Calculated properties

| formula | space group | theory | remark | result | measured |
|---|---|---|---|---|---|
| Pb6(BAs4O16)(AsO4) | P-4 | HSE06 | - | electronic permittivity 3.61; refractive index 1.90; birefringence 0.009; reflectance below the gap 0.096; electronic polarisability 56.5 Å³ per formula unit | - |
| Ca2Al2SiO7 | P-421m | HSE06 | - | electronic permittivity 2.77; refractive index 1.66; birefringence 0.023; reflectance below the gap 0.062; electronic polarisability 13.1 Å³ per formula unit | refractive index 1.669 (gehlenite, at 589 nm), size of the birefringence 0.011 (gehlenite) |
| SrLa2ZrO6 | No. 146 | r²SCAN | - | electronic permittivity 4.08; ionic permittivity 15.1; refractive index 2.02; birefringence 0.057; reflectance below the gap 0.114; electronic polarisability 19.4 Å³ per formula unit | - |
| BaCaZnS3 | No. 63 | HSE06 | - | electronic permittivity 4.65; refractive index 2.16; birefringence 0.066; reflectance below the gap 0.134; electronic polarisability 19.4 Å³ per formula unit | - |
| Ba2CoO4 | No. 62 | r2SCAN+U and PBEsol+U | - | electronic permittivity 5.15; ionic permittivity 14.2; refractive index 2.27; birefringence 0.153; reflectance below the gap 0.151; electronic polarisability 16.3 Å³ per formula unit | - |
| cesium hexafluoroplatinate(IV) (Cs2PtF6) | No. 164 | r²SCAN | - | electronic permittivity 2.45; ionic permittivity 3.24; refractive index 1.57; birefringence 0.036; reflectance below the gap 0.049; electronic polarisability 13.1 Å³ per formula unit | refractive index 1.573 (single crystal, middle principal value) |
| half-Heusler ScPdSb | - | r²SCAN | - | electronic permittivity 16.2; ionic permittivity 3.15; refractive index 4.03; birefringence 0.000; reflectance below the gap 0.363; electronic polarisability 12.7 Å³ per formula unit | - |
| MgNiP2O7 | No. 5 | PBEsol+U | - | electronic permittivity 3.10; ionic permittivity 5.78; refractive index 1.76; birefringence 0.028; reflectance below the gap 0.076; electronic polarisability 11.5 Å³ per formula unit | - |
| LaPS4 | I41/acd | HSE06 | - | electronic permittivity 4.97; refractive index 2.23; birefringence 0.074; reflectance below the gap 0.145; electronic polarisability 20.1 Å³ per formula unit | - |
| RuOF3 | No. 19 | HSE06 | - | electronic permittivity 6.30; refractive index 2.51; birefringence 1.359; reflectance below the gap 0.185; electronic polarisability 9.19 Å³ per formula unit | - |
| niobia (Nb2O5) | No. 5 | r²SCAN | has imaginary modes | electronic permittivity 6.25; refractive index 2.50; birefringence 0.414; reflectance below the gap 0.184; electronic polarisability 12.1 Å³ per formula unit; highest polar longitudinal frequency 834 cm-1 | Nb2O5 (B, C2/c): refractive index 2.64 (at 632.8 nm) |
| Zn3GaB6PO12 | No. 160 | HSE06 | - | electronic permittivity 3.38; refractive index 1.84; birefringence 0.019; reflectance below the gap 0.087; electronic polarisability 23.4 Å³ per formula unit | - |
| 4H-BaSrMn2O6 | - | r2SCAN+U and HSE06 | - | electronic permittivity 5.41; ionic permittivity 15.4; refractive index 2.33; birefringence 0.276; reflectance below the gap 0.159; electronic polarisability 17.4 Å³ per formula unit | - |
| RbAu | Pm-3m | r²SCAN | - | electronic permittivity 5.39; ionic permittivity 3.09; refractive index 2.32; birefringence 0.000; reflectance below the gap 0.158; electronic polarisability 9.76 Å³ per formula unit | - |
| Ti3Pt4Sb4 | I-42m | HSE06 | - | electronic permittivity 16.5; refractive index 4.06; birefringence 0.096; reflectance below the gap 0.366; electronic polarisability 46.9 Å³ per formula unit | - |
| CsNaS | P4/nmm | HSE06 | - | electronic permittivity 3.55; refractive index 1.88; birefringence 0.007; reflectance below the gap 0.094; electronic polarisability 9.71 Å³ per formula unit | - |